Calculated properties

Calculations on Ra2Ba2O(O2)3 (P4/nmm) with HSE06 yield a V/N of 18 A^3/atom.
Calculations on Ca3LaAs3 (R3c) with r²SCAN+rVV10 yield a V/N of 26 A^3/atom.
With r2SCAN, we obtain for Ni2In2Sn (P-3m1) a V/N of 18 A^3/atom.
With r2SCAN, we obtain for Ba3SrZr2Nb2O12 (P-3) a V/N of 15 A^3/atom.
Calculations on Ti4Si2Te (Cmce) with r2SCAN yield a V/N of 17 A^3/atom.
With r2SCAN, we obtain for CuZn3Zr4N8 (Cm) a V/N of 12 A^3/atom.
With r²SCAN+rVV10, we obtain for Ti3Cu2ZnGa6 (Cmmm) a V/N of 14 A^3/atom.
With r2SCAN, we obtain for BaCu13 (Fm-3c) a V/N of 14 A^3/atom.